DFT results

- α-quartz SiO2(0001) with 9.7 geminal silanols per nm², surface O atom (bonded to Si, and to Zr of the adsorbate; accepting an H bond from O; 0.3 Å above the adsorbate-free surface's top heavy atom) beside reacted Zr(NEtMe)4 (turned into C12H33N4Zr (with H from the slab, on O)), coverage 0.70 per nm²: r2SCAN on r2SCAN+rVV10 geometries (remark: other products may be lower) Bader charge on O in the ground state -1.53 e, Bader charge of O with the core hole (hole charge included) -0.88 e